wurtzite aluminium nitride (space group P6₃mc), complex of Ge on the Al site and Zr on the Al site, charge -1, spin 1/2, about Cs symmetry, nucleus: N with 3 Al at 1.88 to 1.90 Å and 1 Ge at 1.98 Å, 4.09 Å from the atom with the most spin, mean of 2 alike by r2SCAN on HSE06 geometries → ¹⁴N quadrupole coupling constant e²qQ/h 1.45 MHz, ∫(ρ↑ − ρ↓) dV over the atom's Voronoi cell 0.023 electrons
hexagonal gallium mononitride, complex of As on the N site and interstitial H, charge 0, spin 1/2, about Cs symmetry, nucleus: N with 4 Ga at 1.90 to 1.96 Å, 1.96 Å from the atom with the most spin, mean of 2 alike by DD-PBE0 on HSE06 geometries (remark: this charge is never the stable one; the sign means little, as η is near 1) → ¹⁴N quadrupole coupling constant e²qQ/h 0.86 MHz